Simulation summary

Calculations on holes in monoclinic Sn8Ba3Li4 (C2/m) with HSE06 + spin-orbit coupling yield a Seebeck coefficient at 900 K (doping 1e+18 per cm³) of -48 μV/K, a Seebeck coefficient at 900 K (doping 1e+19 per cm³) of -48 μV/K, a Seebeck coefficient at 900 K (doping 1e+20 per cm³) of -42 μV/K and a Seebeck coefficient at 900 K (doping 1e+21 per cm³) of 46 μV/K.
Calculations on electrons as charge carriers in monoclinic SnAg2BaSe2S2 (C2) with HSE06 + spin-orbit coupling yield a Seebeck coefficient at 900 K (doping 1e+18 per cm³) of -488 μV/K, a Seebeck coefficient at 900 K (doping 1e+19 per cm³) of -295 μV/K, a Seebeck coefficient at 900 K (doping 1e+20 per cm³) of -132 μV/K and a Seebeck coefficient at 900 K (doping 1e+21 per cm³) of -67 μV/K.
With r2SCAN + spin-orbit coupling, we obtain for electrons in Pt3In7 (Im-3m) (remark: The undoped crystal's own electrons and holes change the coefficient by 10 μV/K or more up to 10²¹ per cm³ at 300 K, up to 10²¹ at 600 K and up to 10²¹ at 900 K, and the second set's often at heavier doping and lower temperature too. Those values, of which some even have their sign reversed, hang on the overlap, and on giving electrons and holes the same relaxation time. HSE06 gives these bands no gap) a Seebeck coefficient at 900 K (doping 1e+18 per cm³) of -2 μV/K, a Seebeck coefficient at 900 K (doping 1e+19 per cm³) of -2 μV/K, a Seebeck coefficient at 900 K (doping 1e+20 per cm³) of -1 μV/K and a Seebeck coefficient at 900 K (doping 1e+21 per cm³) of 3 μV/K.
With HSE06 + spin-orbit coupling, we obtain for holes in tetragonal AlHg2AgTe4 (I-42m) a Seebeck coefficient at 900 K (doping 1e+18 per cm³) of 456 μV/K, a Seebeck coefficient at 900 K (doping 1e+19 per cm³) of 423 μV/K, a Seebeck coefficient at 900 K (doping 1e+20 per cm³) of 235 μV/K and a Seebeck coefficient at 900 K (doping 1e+21 per cm³) of 89 μV/K.